| Compound | Symmetry | Method | Remark | Result |
|---|---|---|---|---|
| TlLaCu2F8 | I422 | r²SCAN shifted to the HSE06 gap | - | ordinary refractive index at 589 nm 1.62; refractive index at 589 nm for light polarized along c 1.64 |
| ZrTaV4 intermetallic | F-43m, #216 | r²SCAN | - | μ0M 0.23 T; DOS spin polarization at EF -39 % |
| RbTl2ReF8 | P2/m | r²SCAN shifted to the HSE06 gap | - | n (λ = 589 nm, E at 31° to a) 1.62; n (E ∥ b, λ = 589 nm) 1.71; index of refraction at 589 nm for light polarized 37° from the c-axis 1.83 |
| BaPH | R3m, #160 | r²SCAN + spin-orbit coupling | - | spin splitting ΔEVB 0.00 meV; spin-splitting energy ΔE (CB) 0.00 meV; k-linear conduction-band spin-splitting coefficient 0.11 eV Å |
| Zr4Ir2In5 intermetallic | P2/m, #10 | r²SCAN | - | absorption cross section per unit volume of a small sphere in water from 400 to 700 nm 14 μm²/μm³; absorption cross section per unit volume of a small sphere in water from 700 to 1350 nm 4.4 μm²/μm³ |
| hafnium gallium tin nitride Hf4GaSnN2 | P-6m2, #187 | r²SCAN | - | mean atomic volume 16.0 Å3/atom |
| C5H11NO2S | C2/c | r²SCAN+rVV10 | - | DOS effective mass md* of the conduction band 1.8 m_e; effective DOS Nc (T = 300 K) 6.2e+19 cm^-3; splitting between the lowest and second-lowest conduction bands 0.15 eV; hole effective mass 5.0 m_e; hole density-of-states effective mass 5.7 m_e; 300 K effective density of valence-band states NV 3.4e+20 cm^-3 |
| Y4AuTe2S | P2/m, #10 | r²SCAN+rVV10 | - | C44 46.0 GPa; C55 49.6 GPa; C66 39.2 GPa; C15 -19.7 GPa; C25 24.2 GPa; C35 1.6 GPa |
| Ba3YRhO6 | R-3c | r²SCAN | - | E(VB) − E(VB−1) 0.00 eV |
| YRu2RhGa4 intermetallic | R-3m, #166 | r²SCAN | - | mean imaginary dielectric constant ε₂ due to interband transitions at wavelengths of 800 to 2500 nm 29 |
| UOCl4 | I4/m, #87 | r²SCAN+rVV10 shifted to the HSE06 gap | - | static refractive index n(0) 2.04; ε_inf 4.15; optical constant n at 589 nm 2.15; long-wavelength refractive-index anisotropy 0.157; Δn at 589 nm 0.200; Abbe number 11 |
| ZrCuSi | P4/nmm | r²SCAN | - | real dielectric function ε1(633 nm) 7.3; ε″(633 nm) 17 |
| CuSO4 | P21/m | r²SCAN+rVV10 | - | bulk modulus K 28 GPa |
| potassium calcium uranium selenide K3Ca2USe6 | C2/m, #12 | r²SCAN+rVV10 | - | DOS effective mass md* of the conduction band 7.0 m_e; effective DOS Nc (T = 300 K) 4.6e+20 cm^-3; separation between the lowest conduction band and the next one of the same spin 0.00 eV; hole density-of-states effective mass 22 m_e; 300 K effective density of valence-band states NV 2.6e+21 cm^-3; spacing between the uppermost valence band and the next one of like spin 0.30 eV |
| lanthanum rhodium germanide LaRh2Ge | Cmcm, #63 | r²SCAN | - | optical reflectivity R at 450 nm 51 %; optical reflectivity R at 550 nm 52 %; optical reflectivity R at 633 nm 52 %; optical reflectivity R at 650 nm 53 % |
| rubidium europium fluoride Rb3EuF6 | R-3m, #166 | r²SCAN | - | mean atomic volume 23.5 Å3/atom |
| IrPt8 | I4/mmm | r²SCAN | metallic, and in good metals electrons carry most of the heat | B/G 3.74; longitudinal wave speed cL 4.15 km/s; shear wave velocity 1.84 km/s; vm 2.08 km/s; TD 250 K; minimum lattice thermal conductivity 0.71 W/(m K) |
| Ti4Ni5Cu intermetallic | P4/mmm, #123 | r²SCAN | - | theoretical energy gap 0.00 eV |
| CuAg4 | I4/mmm | r²SCAN | - | g(EF) 0.26 per eV per atom |
| cesium potassium uranium telluride Cs2KUTe4 | P2/m, #10 | HSE | - | theoretical energy gap 0.94 eV |
| Y4AsP2S | P2/m, #10 | r²SCAN | - | avg. Bader vol. (Y) 15.2 Å^3; avg. Bader vol. (As) 32.5 Å^3; avg. Bader vol. (P) 30.7 Å^3; avg. Bader vol. (S) 28.8 Å^3 |
| ScZr3In4 intermetallic | P4/mmm, #123 | r²SCAN | - | g(EF) 0.56 per eV per atom |
| strontium tin molybdenum oxide Sr3Sn2MoO9 | C2/m, #12 | r²SCAN+U | - | Bader partial charge averaged over Sr sites 1.64 e; Bader partial charge averaged over Sn sites 2.61 e; Bader partial charge averaged over Mo sites 2.37 e; Bader partial charge averaged over O sites -1.39 e |
| scandium arsenide Sc3As2 | Pnma, #62 | r²SCAN | - | unscreened Drude plasma frequency ħω_p 1.75 eV; smallest principal value of unscreened ħω_p 1.07 eV; energy of the lowest plasmon mode 16.73 eV; solar absorptance of an opaque sample 58 %; T_lum (film thickness 10 nm) 46 %; width of the hyperbolic region 0.00 eV |
| delafossite copper indium oxide | R-3m, #166 | r²SCAN shifted to the HSE06 gap | - | static refractive index n(0) 2.07; ε_inf 4.29; optical constant n at 589 nm 2.15; long-wavelength refractive-index anisotropy 0.157; Δn at 589 nm 0.195; photon energy hν at the 1 per micron onset of direct absorption 3.08 eV |
| Hf3TiFe8 | R3m | r²SCAN | - | magnetization M 1.21 μB/atom |
| AuSb2H4F16 | P-1, #2 | r²SCAN+rVV10 | - | modulus of rigidity (G) 9.8 GPa; E 25.5 GPa; Poisson ratio (ν) 0.30; density ρ 4.53 g cm⁻³; modulus of hydrostatic compression 20.0 GPa; universal anisotropy index A^U 1.7 |
| Na6IF12 | R-3, #148 | r²SCAN | - | theoretical energy gap 0.00 eV |
| lanthanum cobalt silicide La3CoSi2 | Pnma, #62 | r²SCAN | - | g(EF) 0.37 per eV per atom |
| ScTa2Ru3 intermetallic | P4/mmm, #123 | r²SCAN | - | avg. Bader vol. (Sc) 9.9 Å^3; avg. Bader vol. (Ta) 13.4 Å^3; avg. Bader vol. (Ru) 19.6 Å^3 |
| Ca3BN3 | P4/mmm, #123 | r²SCAN | - | avg. Bader vol. (Ca) 12.9 Å^3; avg. Bader vol. (B) 3.7 Å^3; avg. Bader vol. (N) 19.9 Å^3 |
| strontium nickel iridium antimonide Sr2NiIr3Sb4 | P-4m2, #115 | r²SCAN | - | mean atomic volume 22.0 Å3/atom |